DFT results

According to PBEsol, Ge2PN3 in P21 (remark: doubtful: it relaxed to a cell whose proportions differ from the given one's by over 8%) has a bulk modulus of 84 GPa.
At the PET-OMat-S (machine-learned potential) level, Ag2 Ga2 Mg2 S3 Se3 in #1 shows a bulk modulus of 51 GPa.
According to PBEsol, La1 Li1 S1 Te1 in #166 has a bulk modulus of 45 GPa.
According to PET-OMat-S (machine-learned potential), As1 Ca4 Ge1 in #123 has a bulk modulus of 37 GPa.
At the PBEsol level, Mo5 Nb1 in #65 shows a bulk modulus of 264 GPa.
According to PET-MAD-S 1.6 (machine-learned potential), Ge1 Sn7 in #8 has a bulk modulus of 42 GPa.
At the HSE06 level, Eu1 In2 Mg6 in #123 shows a bulk modulus of 37 GPa.
At the PBEsol level, Cd3 Mo1 N4 in #31 shows a bulk modulus of 127 GPa.